DFT results

r2SCAN gives the VNbB(100) surface (I4/mmm) (film thickness 4.9 Å) a work function of 4.02 eV.
PBEsol predicts that a neutral helium interstitial (He_i) in nickel monoboride (Cmcm) (24-site supercell) has an electronic DOS in a window of about ±0.4 eV centered on the Fermi energy of 0.308 states/eV per atom.